r2SCAN0 gives Sr3Y8CrF32 in Cm a crystal density of 4.62 g/cm³.

r2SCAN+U gives Nd14 O20 Se1 in P-3 a shear modulus of elasticity of 45 GPa and an E of 121 GPa.